Computed values

We ran optB88-vdW//rev-vdW-DF2 on the elementary step HCOOH* → HCO* + OH* on the Ru(10-15) surface precovered by acetylacetonate (1.8 per nm²) (1.69 nm² cell, acac: acetylacetonate) (remark: the same calculation in rev-vdW-DF2 missed its lab check on clean surfaces' barriers; any barrier to entering the layer is left out) and found that its E<sub>TS</sub> − E(gas-phase reactant) is -1.05 eV. When the surface reaction HCOOH_ads → HCOO_ads + H_ads on Ir(111) with 2.9 × 10¹⁴ cm⁻² of preadsorbed CH<sub>2</sub>CHCH<sub>2</sub> (1.03 nm² surface supercell) is calculated with RPBE//rev-vdW-DF2 (remark: any barrier to entering the layer is left out), the E<sub>TS</sub> − E(gas-phase reactant) is 0.56 eV. We ran r2SCAN+rVV10//rev-vdW-DF2 on the reaction Rh(EtCp)(cod)* → Rh(cod)* + (EtCp)* on Rh(111) precovered with 10.2 H per nm² (1.57 nm² cell, cod: 1,5-cyclooctadiene) (remark: the same calculation in rev-vdW-DF2 missed its lab check on clean surfaces' barriers; the path may rise further; any barrier to entering the layer is left out; only an estimate, as no saddle converged; the slab's lower magnetic state isn't used) and found that its E<sub>TS</sub> − E(gas-phase reactant) is -1.42 eV. We ran optB88-vdW//rev-vdW-DF2 on Si<sub>3</sub>H<sub>8</sub>(ads) → SiH<sub>3</sub>SiH<sub>2</sub>SiH<sub>2</sub>(ads) + H(ads) on Si-terminated NbSi<sub>2</sub>(10-12), N(CH<sub>3</sub>)<sub>2</sub>-precovered at 3.9 nm⁻² (1.53 nm² surface supercell) (remark: the same calculation in rev-vdW-DF2 missed its lab check on clean surfaces' barriers; the surface itself rearranges; the layer rearranges into a higher form than its reference, and a lower one may exist; any barrier to entering the layer is left out) and found that its E<sub>TS</sub> − E(gas-phase reactant) is -0.14 eV. We ran rev-vdW-DF2 on the reaction MoCp(CO)2(NO)* → Mo(CO)2(NO)* + (Cp)* on Mo(321) precovered with 10.8 NH per nm² (1.67 nm² cell) (remark: this method missed its lab check on clean surfaces' barriers; the barrier may be far too high, as the path may not begin at the reactant's lowest pose; only an estimate, as no saddle converged) and found that its E<sub>TS</sub> − E(gas-phase reactant) is 0.37 eV. We ran RPBE//rev-vdW-DF2 on the reaction Cu(Me-amd)* → Cu* + Me-amd* on Al-terminated θ-CuAl2(001) precovered with 21.9 Cu per nm² (1.46 nm² cell, Me-amd: N,N'-dimethylacetamidinate) (remark: the layer has a lower arrangement that the search missed; the barrier may be too high, as the path starts above the reactants' lowest state; the surface itself rearranges; counts from the reactant's rearranged layer; the top may be too high, as its layer is in a higher form than the reactant's; the layer is metastable) and found that its E<sub>TS</sub> − E(gas-phase reactant) is -2.04 eV. We ran RPBE//rev-vdW-DF2 on the reaction Co(iPr-amd)2* → Co(iPr-amd)* + iPr-amd* on Co/Si-terminated CoSi(100) precovered with 10.2 H per nm² (1.56 nm² cell, iPr-amd: N,N'-diisopropylacetamidinate) (remark: only an estimate, as no saddle converged; may be bound too weakly, as this method favours another spin; the top lies below the separated reactants or products) and found that its E<sub>TS</sub> − E(gas-phase reactant) is 1.50 eV. We ran RPBE//rev-vdW-DF2 on the surface reaction Ti(CH<sub>3</sub>CH(CH<sub>3</sub>)O)4(a) → Ti(CH<sub>3</sub>CH(CH<sub>3</sub>)O)3(a) + CH<sub>3</sub>CH(CH<sub>3</sub>)O(a) on Si-terminated C54-TiSi<sub>2</sub>(111) with a preadsorbed H density of 13.2 nm⁻² (1.82 nm² surface supercell) (remark: the layer has a lower arrangement that the search missed; the saddle has no imaginary mode on a rigid slab; the surface itself rearranges; the search may have missed a lower arrangement of the layer; may include a further rebuilding of the surface; any barrier to entering the layer is left out) and found that its E<sub>TS</sub> − E(gas-phase reactant) is 1.91 eV. When the reaction Ru(chd)(CO)3* → Ru(chd)(CO)2* + CO* on Al-terminated RuAl(100) precovered with 1.9 CH3CH(CH2)CH3 per nm² (1.61 nm² cell, chd: 1,3-cyclohexadiene) is calculated with rev-vdW-DF2 (remark: this method missed its lab check on clean surfaces' barriers; any barrier to entering the layer is left out; DFT didn't follow the whole path), the E<sub>TS</sub> − E(gas-phase reactant) is -1.10 eV. We ran rev-vdW-DF2 on the reaction HN(CH3)2* → N(CH3)2* + H* on Al-terminated γ-TiAl(110) precovered with 8.8 C per nm² (1.37 nm² surface supercell) (remark: this method missed its lab check on clean surfaces' barriers; the layer has a lower arrangement that the search missed; the surface itself rearranges; counts from the reactant's rearranged layer; may include a further rebuilding of the surface; the layer is metastable; any barrier to entering the layer is left out) and found that its E<sub>TS</sub> − E(gas-phase reactant) is -1.24 eV.